First-principles data

An O atom (bonded to 1 In and 2 Ga; 3.98 Å from the defect) at an O vacancy (charge +2; the missing O was bonded to 2 In and 1 Ga; nearest metals In at 2.2 Å, Ga at 2.3 Å, In at 2.4 Å, In at 3.3 Å and Ga at 3.6 Å) in low-density a-InGaZnO4 model with ρ = 5.53 g·cm⁻³ was studied in r²SCAN (remark: such values missed their lab check; a learned potential made the glass), where its C_Q (e²qQ/h) of ¹⁷O equals -4.61 MHz and its EFG asymmetry parameter η equals 0.76.